rock salt manganese mononitride [Fm-3m], (100) slab; PET-MAD, on structures that it relaxed and DFT didn't (remark: on (100), next to Mn); energy barrier for dissociating gaseous CO2 on the surface from a machine learning force field (MLFF), with structures optimised by the same model: 1.01 eV; dissociation barrier of adsorbed CO2 (MLIP, on MLIP-relaxed structures): 1.30 eV; transition-state energy for CO2 dissociation (MLIP energies and geometries): 1.01 eV; MLIP energy of adjacent coadsorbed CO2 fragments (MLIP-relaxed structures): 0.16 eV
BiSnRh4 [Pmn2_1], (120) slab; PET-MAD, on structures that it relaxed and DFT didn't (remark: on (120), C next to Rh, O to Rh and Sn); energy barrier for dissociating gaseous CO2 on the surface from a machine learning force field (MLFF), with structures optimised by the same model: 0.33 eV; dissociation barrier of adsorbed CO2 (MLIP, on MLIP-relaxed structures): 0.83 eV; transition-state energy for CO2 dissociation (MLIP energies and geometries): 0.33 eV; MLIP energy of adjacent coadsorbed CO2 fragments (MLIP-relaxed structures): -0.61 eV